Calculated properties

| compound | system | theory | remark | result |
|---|---|---|---|---|
| Ru growth on Ru(0001) by thermal ALD with an EBBDRu/HI/H2 pulse sequence | doses: 10 Pa for 2 s then 100 Pa for 10 s then 100 Pa for 10 s, with 5 s purges, PhEt: ethylbenzene | a mean-field microkinetic model on rev-vdW-DF2 (worse than guessing on published processes) | this model missed its lab check; the precursor already loosens a ligand as it lands; the model has no sink for the precursor's carbon, so any that stays limits growth; by-products leave only because the model's crowding weakens their binding; self-limited growth, with solid C favoured | net Ru growth per cycle (300 °C) 0.15 atoms/nm²; net Ru growth per cycle (400 °C) 0.35 atoms/nm² |
| thermal ALD of RuAl on Al-terminated RuAl(100) from RuCp2, then Al(CH3)3 | doses: 10 Pa for 2 s then 100 Pa for 10 s, with 5 s purges | a mean-field microkinetic model on r²SCAN+rVV10//rev-vdW-DF2 (worse than guessing on published processes) | this model missed its lab check; the model has no sink for the precursor's carbon, so any that stays limits growth; the cycles deposit an excess of the co-reactant's metal, with solid C favoured; the co-reactant alone keeps depositing its own metal | net Ru growth per cycle (400 °C) 0.00 atoms/nm² |